{"compound": "Sr₁₆AcBi₇Sc₇PaO₄₈", "space_group": "#2", "method": "hybrid DFT (HSE06)", "density [g/cm³]": 6.47}
{"compound": "Hg2Ta2O7", "space_group": "Fd-3m", "system": "(210) surface", "method": "DFT (r2SCAN)", "remark": "perhaps lowered by a distortion", "surface energy [J/m2]": 1.31}
{"compound": "LaAg5", "space_group": "P6/mmm", "system": "(0001) surface", "method": "the study of adsorption in HSE06+D4 (starting from r2SCAN's structures)", "adsorption energy of H by HSE06+D4 [eV]": -0.42, "adsorption energy of CO by HSE06+D4 [eV]": -0.84, "adsorption energy of H less that of CO by HSE06+D4 [eV]": 0.42}
{"compound": "Bi₂MgCd₂I₃Br₉", "space_group": "#157", "method": "HSEsol", "volume [Å³/atom]": 33.8}
{"compound": "Ga₂Ir₃Se₄", "space_group": "#14", "method": "DFT (r2SCAN)", "shear modulus [GPa]": 78, "Young's modulus [GPa]": 195}
{"compound": "TiTaFe₄Al₂", "space_group": "#123", "system": "(110) face", "method": "DFT (r2SCAN)", "surface energy [J/m2]": 2.30}
{"compound": "TiW2Au", "space_group": "P42/mmc", "method": "DFT (r2SCAN)", "magnetic moment [μB/atom]": 0.00}
{"compound": "Lu6Nb6C11", "space_group": "C2/m", "method": "DFT (r2SCAN)", "volume [Å³/atom]": 13.2}
{"compound": "ordered Hf₀.₂₅Zr₀.₇₅O₂", "space_group": "#2", "method": "DFT (r2SCAN)", "formation energy [eV/atom]": -3.76}
{"compound": "Nb₁₅Mn₁₆Si", "space_group": "#225", "method": "DFT (r2SCAN)", "calculated band gap [eV]": 0.00}
{"compound": "Nb8RuRh7Ge8", "space_group": "F-43m", "method": "DFT (r2SCAN)", "density [g/cm³]": 8.49, "energy above competing phases [meV/atom]": 31, "cohesive energy [eV/atom]": 5.89, "states at Fermi level [per eV per atom]": 0.42}
{"compound": "chalcopyrite MgSiAs2", "space_group": "I-42d", "method": "r2SCANh", "magnetic moment [μB/atom]": 0.00}